Computed values

Hf4MoIr3 [I4/mmm] by DFT (r2SCAN) => V/N 17.4 Å^3/atom
orthorhombic Ni₂RhCu [Pmmm] by DFT (r2SCAN) => V/N 11.7 Å^3/atom
C7H3NO6U [P212121] by r2SCAN+rVV10 => V/N 12.5 Å^3/atom
Hf4Zr2In3C3 [C2/c] by DFT (r2SCAN) => V/N 17.9 Å^3/atom
rhombohedral BaNiH₆ [R-3m] by DFT (r2SCAN) => V/N 10.9 Å^3/atom
LaY2Sn [P4/mmm] by DFT (r2SCAN) => V/N 29.8 Å^3/atom
cubic Ti₂MnFe [Fm-3m] by DFT (r2SCAN) => V/N 14.1 Å^3/atom
rhombohedral La₃Mg₇Ag₂ [R-3m] by DFT (r2SCAN) => V/N 25.8 Å^3/atom
tetragonal ordered Hf₀.₅Zr₀.₅Cu [P4/mmm] by DFT (r2SCAN) => V/N 17.1 Å^3/atom
Cs2AgBaCl5 [Cmc21] by r2SCAN+rVV10 => V/N 33.6 Å^3/atom
orthorhombic Ca₄PdZn₃ [Pmm2] by DFT (r2SCAN) => V/N 25.4 Å^3/atom
tetragonal Bi₂CmO₄At [P4/mmm] by DFT (r2SCAN) => V/N 19.6 Å^3/atom
CaGaAl [C2/m] by DFT (r2SCAN) => V/N 21.6 Å^3/atom
LaCu3Se3 [P-31m] by DFT (r2SCAN) => V/N 21.2 Å^3/atom
triclinic AgIBr [P-1] by r2SCAN+rVV10 => V/N 30.3 Å^3/atom
BiFe2Cl8 [C2/m] by r2SCAN+U+rVV10 => V/N 27.4 Å^3/atom
Ag2Nb3AsS6 [Amm2] by DFT (r2SCAN) => V/N 19.2 Å^3/atom
rhombohedral Rb₄Ac₃NpTe₈ [R-3m] by r2SCAN+rVV10 => V/N 42.0 Å^3/atom
Ca2Fe2CP2 [C2/m] by DFT (r2SCAN) => V/N 16.1 Å^3/atom
rhombohedral Ra₂BiNbO₆ [R-3] by DFT (r2SCAN) => V/N 16.3 Å^3/atom
monoclinic Ba₂Mg₃Zn₂ [C2/m] by DFT (r2SCAN) => V/N 29.7 Å^3/atom
tetragonal Cs₂UI₂Br₄ [I4/mmm] by r2SCAN+U => V/N 42.9 Å^3/atom
monoclinic LaTeO₄Cl [C2/m] by DFT (r2SCAN) => V/N 20.0 Å^3/atom
CaGeO2(OH)2 [Cc] by DFT (r2SCAN) => V/N 10.5 Å^3/atom